[HSE06+D3] 3R-Lu2CCl2, under 1 GPa: volume = 20 Å³ per atom
[rMGGAC] Li6Sr4TaNbN8 (C2): mean electron mass = 0.98 electron masses
[r2SCAN] CoPtAg2Al4 (P4mm, #99): net moment = 0.1 μB per atom
[MEAM (force field)] titanium carbide (P63/mmc, #194): bulk modulus = 240 GPa [lab value: TiC (rock-salt, Fm-3m): bulk modulus = 242 GPa]